Computed values

According to ωB97M(2)//PBE0-D3(BJ), the gas-phase reaction SiCl3(NHtBu) → SiCl3(NH2) + Me2C=CH2 (remark: not checked against measurements) has an enthalpy of reaction at 298 K of 70.3 kJ mol⁻¹.
At the B3LYP-D4/C-PCM with 12 explicit outer waters level, [Hf(C₃H₆NO₂)(OH)₃(H₂O)] (solvent: water) (octahedral, singlet, ligand bound by 1 amine N and 1 carboxyl O; ligand, in any protonation state: β-alaninate) shows a mean hafnium–carboxyl oxygen bond length of 2.113 Å, an average Hf–N(amino) bond distance of 2.386 Å, an average Hf–OH bond length of 2.037 Å, a ⟨r(Hf–OH2)⟩ of 2.246 Å, a number of hydrogen bonds accepted from the solute by outer-shell water molecules of 4 and a number of hydrogen bonds donated to the solute by outer-shell water molecules of 5.
At the a collision-limit estimate on CCSD(T)//PBE0-D3(BJ) level, the gas-phase reaction WF6(NH3) → WF6 + NH3 (remark: not checked against measurements) shows an upper bound on log10(k∞/s⁻¹) at 200 °C of 12.9.
According to harmonic transition-state theory on rev-vdW-DF2, the reaction AlHF2* → AlF2* + H* on Ru(0001) (remark: this method missed its lab check on barriers) has a log10(kf/s⁻¹) at 200 °C of 13.0, a log10(kf/s⁻¹) at 300 °C of 13.1, a log10(kf/s⁻¹) at 400 °C of 13.1, a log10 of the reverse rate constant in s⁻¹ at 300 °C, per site at unit coverages of 12.6 and a log10 of the reactive sticking probability at 300 °C of 0.0.